First-principles data

## InSbSeTe₂, atomically thin sheet
DFT-r2SCAN results
remark: doubtful
ionization energy: 5.6 eV

## Bi₂GeTe₄, atomically thin sheet
SCAN results
remark: doubtful
ionization energy: 4.8 eV

## ordered GeTe₀.₇₅S₀.₂₅, atomically thin sheet, biaxial strain ε∥ = +0.8%
MS2 results
ionization energy: 4.5 eV

## ordered W₀.₅Mo₀.₅SSe, atomically thin sheet
MS2 results
ionization energy: 5.6 eV

## BiGaSe₂Te, atomically thin sheet
DFT-PBE results
remark: doubtful
ionization energy: 5.6 eV

## AsN₂Sb, atomically thin sheet, biaxial strain ε∥ = +0.75%
revPBE results
ionization energy: 4.7 eV

## As₂Se₃ (arsenic(III) selenide), atomically thin sheet
TPSS results
ionization energy: 5.1 eV

## ZrSnS4, sheet, on the lattice of ZrSnSe4
DFT-PBE results
ionization energy: 6.7 eV

## ordered Sn₀.₅Ge₀.₅O, atomically thin sheet
DFT-PBEsol results
ionization energy: 5.5 eV

## Bi₃Cl₃Pt₄Tl₂, atomically thin sheet
vdW-DF-cx results
remark: doubtful
ionization energy: 5.2 eV

## MoO₃ (molybdic oxide), atomically thin sheet, biaxial strain ε∥ = -0.75%
DFT-PBEsol results
ionization energy: 8.4 eV

## CuF₂ (cupric fluoride), atomically thin sheet, in the unit cell of AgF₂
MS2 results
ionization energy: 7.5 eV

## BiS₃Sb, atomically thin sheet, biaxial strain ε∥ = -0.8%
DFT (LDA) results
remark: doubtful
ionization energy: 6.2 eV

## CNH₆F, atomically thin sheet
DFT-PBEsol results
remark: doubtful
ionization energy: 7.9 eV

## Sb₂Se₃ (antimony(III) selenide), atomically thin sheet
PBE+D3(BJ) results
ionization energy: 5.6 eV

## CuInTe2, sheet
DFT-PBEsol results
ionization energy: 4.7 eV

## PS₃Sn, atomically thin sheet
optB86b-vdW results
ionization energy: 5.9 eV

## Bi₃SbTe₆, atomically thin sheet
PBE+D3 results
ionization energy: 5.2 eV

## ordered SnS₀.₅Se₁.₅, atomically thin sheet
r²SCAN+rVV10 results
remark: doubtful
ionization energy: 6.4 eV

## InTe, sheet
DFT-HSE06 results
ionization energy: 5.9 eV

## ordered W₀.₅Mo₀.₅Se₂, atomically thin sheet
DFT-HSE06 results
ionization energy: 5.6 eV

## AlOCl (aluminum oxide chloride), atomically thin sheet, in the unit cell of FeOCl
DFT-r2SCAN results
ionization energy: 8.5 eV

## PtS₂Se₂Zr, atomically thin sheet, biaxial strain ε∥ = -0.75%
DFT (LDA) results
remark: doubtful
ionization energy: 5.6 eV

## ordered Hf₀.₆Zr₀.₄S₂, atomically thin sheet, uniaxial strain εxx = +1.5%, x ∥ shortest lattice vector
RPBE results
ionization energy: 6.4 eV

## ordered SnS₁.₂₅Se₀.₇₅, atomically thin sheet
DFT-PBEsol results
remark: doubtful
ionization energy: 6.1 eV

## ordered Sn₀.₅Ge₀.₅Se₀.₅Te₀.₅, atomically thin sheet
DFT (LDA) results
remark: doubtful
ionization energy: 4.9 eV

## TlGaTe₂ (thallium gallium ditelluride), atomically thin sheet, -1.5% in-plane uniaxial strain perpendicular to the shortest lattice vector
DFT-PBE results
remark: doubtful
ionization energy: 4.5 eV

## Bi₂In₃Sb₂ScTe₁₂, atomically thin sheet, biaxial strain ε∥ = -1.5%
HSEsol results
remark: doubtful
ionization energy: 5.5 eV

## GeSSe, atomically thin sheet
DFT (LDA) results
remark: doubtful
ionization energy: 6.0 eV

## NaSbSeTe, atomically thin sheet, uniaxially strained by +2.4% along a shortest lattice vector, transverse dimensions unchanged
RPBE results
ionization energy: 5.1 eV

## PtO₂ (platinum(IV) oxide), atomically thin sheet, biaxial strain ε∥ = -0.8%
DFT-PBEsol results
ionization energy: 6.9 eV

## ordered Hf₀.₅Zr₀.₅Se₃, atomically thin sheet
DFT-PBE results
remark: doubtful
ionization energy: 5.1 eV